DFT results

| Compound | Case | Method | Remark | Result |
|---|---|---|---|---|
| oxygen vacancy (V_O) in the vicinity of the HfO2/Ge(001) interface | 0.4 Å into the amorphous HfO2 from interface 1, the upper (001) face of Ge against HfO2, at a site bonded to 2 Ge + 1 Hf, Fermi level at the VBM of Ge, against O2 molecules | HSE06 hybrid DFT | one site in one model; not checked against measurements | defect formation energy E_f for q = 0 3.07 eV; defect formation energy E_f for q = -2 4.68 eV |
| an As vacancy near the interface of Al2O3 on As-terminated In0.5Ga0.5As(001) | 6.8 Å into the In0.5Ga0.5As from interface 1, the upper As-terminated (001) face of In0.5Ga0.5As against Al2O3, at a site bonded to 2 Ga + 2 In, Fermi level at the VBM of In0.5Ga0.5As, against grey As | r2SCAN meta-GGA | one site in one model; the defect moves or rebonds away from this site; not converged with the cell's size; not checked against measurements | defect formation energy E_f for q = -3 4.54 eV |
| CH3CH2CH2C/Rh(100) | - | RPBE//rev-vdW-DF2 | the same calculation in rev-vdW-DF2 missed its lab check | ΔEf [CH4(g)/H2(g) reference] 3.23 eV |
| CHOH adsorbed on Mo(321) with a precoverage of 3.6 N(CH3)2 nm⁻² | cell cross-section 1.11 nm^2 | optB88-vdW//rev-vdW-DF2 | the same calculation in rev-vdW-DF2 missed its lab check on clean surfaces; an adsorbed state may be short-lived | formation energy referenced to gas-phase CH4, H2O and H2 1.32 eV; shift in adsorption energy vs. the clean surface (positive if weaker) 0.39 eV |
| interstitial O near the interface of orthorhombic Hf0.5Zr0.5O2(100) on amorphous SiO2 | 1.6 Å into the orthorhombic Hf0.5Zr0.5O2 from interface 2, bonded to 2 Hf + 1 O + 1 Zr at charge +2, bonded to 1 Hf + 2 Zr at charge -2, Fermi level at the VBM of orthorhombic Hf0.5Zr0.5O2, against O2 molecules | r2SCAN meta-GGA | one site in one model; its depth differs with its charge; not checked against measurements | defect formation energy E_f for q = +2 0.68 eV |
| P on Si's site near the interface of SiO2 on Si(001) (model 3) | 1.5 Å into the amorphous SiO2 from interface 2, at a site bonded to 4 O, Fermi level at the VBM of Si, against black P and Si | r2SCAN meta-GGA | one site in one model; not checked against measurements | defect formation energy E_f for q = +1 3.26 eV |
| Zr(CH3C(CH2)CH3)F3 adsorbed on Al-terminated D023-ZrAl3(110) | - | optB88-vdW//rev-vdW-DF2 | the same calculation in rev-vdW-DF2 missed its lab check | ΔE_form (ref. Zr(s), CH4(g), HF(g), H2(g)) -4.48 eV |
| atomic O adsorbed on Si-terminated MnP-type RhSi(011) (axes b < a < c) precovered with 15.2 Si per nm² | cell cross-section 1.58 nm^2 | r²SCAN+rVV10//rev-vdW-DF2 | the same calculation in rev-vdW-DF2 missed its lab check on clean surfaces | ΔEf [H2O(g)/H2(g) reference] -1.30 eV; shift in adsorption energy vs. the clean surface (positive if weaker) -1.48 eV |